Simulation summary

reaction Ru(C6H6)(chd)* → Ru(C6H6)* + chd* on Ru(0001) precovered with 3.8 NH per nm², 1.59 nm² cell, chd: 1,3-cyclohexadiene | RPBE//rev-vdW-DF2 (remark: the clean surface's value is doubtful; only an estimate, as no saddle converged; it binds differently on the clean surface) | transition-state destabilization relative to the clean surface, both energies referenced to the gas (positive = less stable): 3.93 eV
the reaction CH3CH2I* → CH3CHI* + H* on Ir(111) precovered with 2.5 Me-amd per nm², 1.61 nm² cell, Me-amd: N,N'-dimethylacetamidinate | rev-vdW-DF2 (remark: this method missed its lab check on clean surfaces' barriers; the clean surface's cell may differ in width) | transition-state destabilization relative to the clean surface, both energies referenced to the gas (positive = less stable): 0.67 eV
reaction MoCp(CO)2(NO)* → MoCp(CO)2* + NO* on Mo(321) precovered with 1.8 (Cp) per nm², 1.67 nm² cell | rev-vdW-DF2 (remark: this method missed its lab check on clean surfaces' barriers; the saddle has no imaginary mode on a rigid slab; the clean surface's value is doubtful) | transition-state destabilization relative to the clean surface, both energies referenced to the gas (positive = less stable): 1.13 eV
Rh(CH2CHCH2)(CO)2(ads) → Rh(CH2CHCH2)(CO)(ads) + CO(ads) on O-covered Rh(211), initial O coverage 7.5 atoms nm⁻², 1.07 nm² cell | optB88-vdW//rev-vdW-DF2 (remark: the same calculation in rev-vdW-DF2 missed its lab check on clean surfaces' barriers; the layer rearranges into a higher form than its reference, and a lower one may exist; it binds differently on the clean surface) | transition-state destabilization relative to the clean surface, both energies referenced to the gas (positive = less stable): 2.11 eV